DFT results

| Formula | Symmetry | Method | Remark | Result |
|---|---|---|---|---|
| Mg₄S₂SeTe | No. 121 | MACE-MPA-0 (machine-learned potential) | - | second-order elastic constant C44 24.54 GPa; isotropic Poisson ratio (VRH) 0.338; polycrystalline longitudinal elastic wave velocity vl 4.988 km s⁻¹; transverse sound velocity vt of the polycrystalline aggregate 2.465 km s⁻¹; θD from elastic constants 275.1 K |
| ZrCdAg₂ | No. 119 | PET-OMAD-S (machine-learned potential) | - | second-order elastic constant C44 62.31 GPa; isotropic Poisson ratio (VRH) 0.383 |
| MoRhCu₂ | No. 123 | HSE06 | doubtful: it relaxed to a cell whose proportions differ from the given one's by over 8% | second-order elastic constant C44 49.78 GPa |
| B₃PAsSb | No. 156 | PET-MAD-S 1.6 (machine-learned potential) | - | second-order elastic constant C44 98.90 GPa; isotropic Poisson ratio (VRH) 0.175; Vickers hardness predicted by an empirical model 16.73 GPa; polycrystalline longitudinal elastic wave velocity vl 7.510 km s⁻¹; transverse sound velocity vt of the polycrystalline aggregate 4.712 km s⁻¹; θD from elastic constants 634.6 K |
| Hf2Ge2SeS | P4mm | PBEsol | - | second-order elastic constant C44 81.52 GPa; isotropic Poisson ratio (VRH) 0.238; polycrystalline longitudinal elastic wave velocity vl 4.999 km s⁻¹; transverse sound velocity vt of the polycrystalline aggregate 2.933 km s⁻¹; θD from elastic constants 372.2 K |
| TiTaNb2N4 | P4mm | PET-OMat-S (machine-learned potential) | - | second-order elastic constant C44 68.73 GPa; isotropic Poisson ratio (VRH) 0.321; polycrystalline longitudinal elastic wave velocity vl 6.974 km s⁻¹; transverse sound velocity vt of the polycrystalline aggregate 3.580 km s⁻¹; θD from elastic constants 542.1 K |
| BaRh2O6 | P-31m | r²SCAN | - | second-order elastic constant C44 29.77 GPa; isotropic Poisson ratio (VRH) 0.340; polycrystalline longitudinal elastic wave velocity vl 5.030 km s⁻¹; transverse sound velocity vt of the polycrystalline aggregate 2.476 km s⁻¹; θD from elastic constants 337.9 K |
| TaNbW₂ | No. 225 | PBEsol | - | second-order elastic constant C44 70.91 GPa; isotropic Poisson ratio (VRH) 0.354; polycrystalline longitudinal elastic wave velocity vl 4.784 km s⁻¹; transverse sound velocity vt of the polycrystalline aggregate 2.272 km s⁻¹; θD from elastic constants 298.9 K |
| SrLaZn₂Sb₂ | No. 164 | PET-MAD-S 1.6 (machine-learned potential) | - | second-order elastic constant C44 35.39 GPa; isotropic Poisson ratio (VRH) 0.231; polycrystalline longitudinal elastic wave velocity vl 3.827 km s⁻¹; transverse sound velocity vt of the polycrystalline aggregate 2.265 km s⁻¹; θD from elastic constants 247.8 K |
| Hg3ZnS4 | R3m | SevenNet-0 (machine-learned potential) | - | second-order elastic constant C44 11.71 GPa; isotropic Poisson ratio (VRH) 0.375; polycrystalline longitudinal elastic wave velocity vl 3.243 km s⁻¹; transverse sound velocity vt of the polycrystalline aggregate 1.452 km s⁻¹; θD from elastic constants 166.2 K |
| LiYRhAs | No. 216 | PBEsol | - | second-order elastic constant C44 49.23 GPa; isotropic Poisson ratio (VRH) 0.337; polycrystalline longitudinal elastic wave velocity vl 4.819 km s⁻¹; transverse sound velocity vt of the polycrystalline aggregate 2.387 km s⁻¹; θD from elastic constants 316.6 K |
| MgHg3S2Se2 | R3m | MACE-MPA-0 (machine-learned potential) | - | second-order elastic constant C44 11.89 GPa; isotropic Poisson ratio (VRH) 0.358; polycrystalline longitudinal elastic wave velocity vl 3.168 km s⁻¹; transverse sound velocity vt of the polycrystalline aggregate 1.488 km s⁻¹; θD from elastic constants 164.1 K |